Compound	Symmetry	System	Method	Minimum optical phonon frequency ω_min at the Γ point (imaginary modes negative) [1/cm]
orthorhombic HgBr₂	Cmc2₁, orthorhombic	under 1.5 GPa pressure	SevenNet-l3i5+D3(BJ) (machine-learned potential)	19.05